BiCuOS (space group P4/nmm) was studied in r2SCAN, where its K$_0$ equals 95 GPa.
FeAuO$_4$ (iron gold oxide) (space group I4$_1$md, tetragonal) was studied in r2SCAN+U, where its K$_0$ equals 205 GPa.
Sn$_4$PSe$_3$ (space group I4/mmm, tetragonal) was studied in r2SCAN+rVV10, where its K$_0$ equals 61 GPa.
Within r2SCAN+rVV10, Ta$_3$NbSe$_2$ (tantalum niobium selenide) (space group P4mm, tetragonal) is found to have a K$_0$ of 86 GPa.